Calculated properties

At the LDA level, perovskite BaZrO₃ with 1 Bi and 1 Na both substituting for Ba per 8 formula units (min-energy config. found, stress = 0, SG Pm, axes a_pc ≤ b_pc ≤ c_pc) (remark: the same calculation in r2SCAN+rVV10 missed its lab check; the cell is polar, so this may be a frozen ferroelectric's response) shows a frequency of the soft mode polarized along a of 123 1/cm, a polar soft-mode frequency ω_SM along b of 68 1/cm, a soft TO mode frequency for E ∥ c of 124 1/cm, a soft-mode share of the a-axis lattice permittivity of 0.12, a fraction of the b-axis ionic permittivity due to the soft mode of 0.15 and a Δε_soft/ε_ion along c of 0.14.
According to PBEsol, perovskite-type BaZrO₃ incorporating 1 Y on the Zr sublattice and 1 H in the interstices per 8 formula units (lowest-energy configuration found, zero stress, space group P1, pseudocubic axes with a ≤ b ≤ c) (remark: the same calculation in r2SCAN+rVV10 missed its lab check; the cell is polar, so this may be a frozen ferroelectric's response) has a frequency of the soft mode polarized along a of 103 1/cm, a polar soft-mode frequency ω_SM along b of 96 1/cm, a soft TO mode frequency for E ∥ c of 128 1/cm, a soft-mode share of the a-axis lattice permittivity of 0.15, a fraction of the b-axis ionic permittivity due to the soft mode of 0.12 and a Δε_soft/ε_ion along c of 0.15.
According to LDA, perovskite CaTiO3 with 2 Gd for Ca and 1 Ca vacancy in 8 formula units (lowest arrangement found, stress-free, space group Pm, pseudocubic axes a ≤ b ≤ c) (remark: the same calculation in r2SCAN+rVV10 missed its lab check; the perovskite cell's tilts and polarity may come from its cation order; the cell is polar, so this may be a frozen ferroelectric's response) has a frequency of the soft mode polarized along a of 130 1/cm, a polar soft-mode frequency ω_SM along b of 108 1/cm, a soft TO mode frequency for E ∥ c of 178 1/cm, a soft-mode share of the a-axis lattice permittivity of 0.16, a fraction of the b-axis ionic permittivity due to the soft mode of 0.16 and a Δε_soft/ε_ion along c of 0.13.